O6 Pb1 Sr2 Ta1 [P4/mmm, tetragonal], at 5 GPa / LAK / DOS within ~0.2 eV of E_F: 0.046 states/eV per atom
Ag3 H4 Li1 Pd2 [Amm2, orthorhombic], +1% uniaxial strain along [100] / DFT (PBE) / DOS within ~0.2 eV of E_F: 0.131 states/eV per atom / E_strain: 0.154 meV per atom / uniaxial stress (+ tensile, − compressive): 0.578 GPa
A15 Ta₃Au / vdW-DF-cx / DOS within ~0.2 eV of E_F: 1.459 states/eV per atom
Nb₂InC MAX phase, +0.75% biaxial strain in the (11-20) plane / revTPSS / DOS within ~0.2 eV of E_F: 0.447 states/eV per atom